DFT results

compound; space group; system; theory; volume [Å³ per atom]
CoFe4AlO8; R3m; -; r2SCAN+U; 10.5
Ni3PdS4; P42/m; -; r2SCAN meta-GGA; 15.1
HfCo2Be; Fm-3m; -; r2SCAN meta-GGA; 12.1
CsInSn2Te6; P1; -; r2SCAN+rVV10; 39.3
W2O5; C2/c; -; r2SCAN meta-GGA; 11.7
CdMnWI7; C2/m; -; r2SCAN+U+rVV10; 35.7
U2Rh6B; Fm-3m; no spin; r2SCAN meta-GGA; 15.0
GdBiCuO4; I4mm; -; r2SCAN+rVV10; 13.3